compound  space group  theory  remark  result
RhPSe  #198  r2SCAN+SOC  The undoped crystal's own electrons and holes change the coefficient by 10 μV/K or more up to 10¹⁸ per cm³ at 900 K, and the second set's often at heavier doping and lower temperature too. Those values hang on the gap, and on giving electrons and holes the same relaxation time. r2SCAN usually makes a gap too narrow. HSE06 gives these bands a gap of 1.79 eV  electrical conductivity per relaxation time σ/τ of the undoped material at 900 K 0.011 ×10¹⁸ per Ω m s
EuAg₅  #191  PBEsol  -  ħω_p (majority spin) 3.4 eV; N(EF) for majority spin 0.35 per eV per atom; electron-phonon coupling strength in the majority-spin channel 0.22; spin-resolved λtr for the majority channel 0.25; ħω_p (minority spin) 4.2 eV; minority-spin density of states at the Fermi level 0.16 per eV per atom
Zr₅CSb₃  #193  PBEsol+SOC  -  Drude plasma frequency 2.2 eV; Fermi velocity vF (rms) 0.22 ×10⁶ m/s; ω_log 19 meV; coupling-weighted RMS phonon energy 26 meV; electron-phonon coupling constant λ times mean square phonon energy 420 meV²; median phonon energy weighted by α²F(ω)/ω 16 meV
HoB₂C₂  #127  r2SCAN+SOC  The undoped crystal's own electrons and holes change the coefficient by 10 μV/K or more up to 10²¹ per cm³ at 300 K, up to 10²¹ at 600 K and up to 10²¹ at 900 K, and the second set's often at heavier doping and lower temperature too. Those values, of which some even have their sign reversed, hang on the overlap, and on giving electrons and holes the same relaxation time. r2SCAN can close a real gap. In the DFT code and without spin-orbit coupling, HSE06 gives these bands no gap  Seebeck coefficient S (undoped, DOS scattering, 300 K) -5 uV/K; Seebeck coefficient S (undoped, DOS scattering, 600 K) -4 uV/K; Seebeck coefficient S (undoped, DOS scattering, 900 K) -3 uV/K